First-principles data

When gaseous SiFBr (name: bromofluorosilylene) is calculated with binary-encounter-Bethe (BEB) theory on Hartree-Fock orbitals with an ωB97M-V threshold (remark: not checked against measurements), the maximum total electron ionization cross section σ_max is 7.70 Å² and the E(σ_max) for electron-impact ionization is 68 eV.
We ran binary-encounter-Bethe (BEB) theory on Hartree-Fock orbitals with an ωB97M-V threshold on gaseous COI2 (name: diiodooxocarbon) (remark: not checked against measurements) and found that its maximum total electron ionization cross section σ_max is 12.3 Å² and its E(σ_max) for electron-impact ionization is 63 eV.
We ran binary-encounter-Bethe (BEB) theory on Hartree-Fock orbitals with an ωB97M-V threshold on gaseous Ru(CNMe) (name: (methyl isocyanide)ruthenium) (remark: not checked against measurements; Hartree-Fock's electronic state may differ from DFT's) and found that its maximum total electron ionization cross section σ_max is 14.4 Å² and its E(σ_max) for electron-impact ionization is 70 eV.
We ran binary-encounter-Bethe (BEB) theory on Hartree-Fock orbitals with an ωB97M-V threshold on gaseous Rh(CO)(PH3) (name: carbonyl(phosphine)rhodium) (remark: not checked against measurements; Hartree-Fock's electronic state may differ from DFT's) and found that its maximum total electron ionization cross section σ_max is 13.1 Å² and its E(σ_max) for electron-impact ionization is 76 eV.